DFT results

Mo3SeS2Te3, free-standing 2D crystal | GGA-PBE (remark: doubtful: it includes the strain energy of another functional's geometry) | mixing energy relative to isostructural MoSTe and MoSeTe sheets 6.849 meV/atom